Within DFT-HSE06, a neutral Na-on-Zr antisite in Na2MgZrSe4 [P2/m] (32-atom cell) is found to have a calculated widest gap in the density of states around E_F of 2.006 eV and a calculated gap between the highest occupied and lowest unoccupied levels of 0.000 eV.

WLiFrO4 [I-4] was studied in HSE12, where its calculated widest gap in the density of states around E_F equals 6.414 eV and its calculated gap between the highest occupied and lowest unoccupied levels equals 6.414 eV.

HfCaSiO5 [C2/c] was studied in DFT-HSE06, where its calculated widest gap in the density of states around E_F equals 6.676 eV and its calculated gap between the highest occupied and lowest unoccupied levels equals 6.676 eV.

Within SOGGA11, N replacing S in AlCuSTe [I212121] (1 in 8) is found to have a calculated widest gap in the density of states around E_F of 0.580 eV and a calculated gap between the highest occupied and lowest unoccupied levels of 0.000 eV.